DFT results

triclinic C12H13CuN3O8 (P-1)
functional: r2SCAN+rVV10 shifted to the HSE06 gap
zero-frequency electronic refractive index: 1.73
high-frequency relative permittivity: 2.98
589 nm refractive index: 1.76
birefringence Δn at long wavelengths: 0.368
Δn at 589 nm: 0.409
Abbe coefficient: 27

FeIBr (P-1)
functional: r2SCAN+U+rVV10 shifted to the HSE06 gap
zero-frequency electronic refractive index: 1.97
high-frequency relative permittivity: 3.88
589 nm refractive index: 2.04
birefringence Δn at long wavelengths: 0.075
Δn at 589 nm: 0.093
Abbe coefficient: 18

orthorhombic CaNb2S4 (Pbcm)
functional: r2SCAN shifted to the HSE06 gap
zero-frequency electronic refractive index: 3.25
high-frequency relative permittivity: 10.5
589 nm refractive index: 4.58
birefringence Δn at long wavelengths: 0.718
Δn at 589 nm: 2.115
threshold energy for direct absorption of 1 per micrometer: 1.78 eV

tetragonal BaSr2PbF8 (I4/mmm)
functional: r2SCAN shifted to the HSE06 gap
zero-frequency electronic refractive index: 1.57
high-frequency relative permittivity: 2.46
589 nm refractive index: 1.58
birefringence Δn at long wavelengths: 0.003
Δn at 589 nm: 0.002
Abbe coefficient: 59